Simulation summary

SnSiO4 in C2, No. 5
functional: DFT-PBE
avg. NN distance at the Sn site (4 neighbors): 1.963 Å